Crystal; Symmetry; System; Theory; Electronic density of states near the Fermi level (within about 0.2 eV) [states/eV per atom]; ΔE vs. the undeformed cell [meV per atom]; Uniaxial stress (+ tensile, − compressive) [GPa]
Ta7Ti; P4/mmm; +1% uniaxial strain along [001]; DFT (PBEsol); 1.546; 0.815; 1.267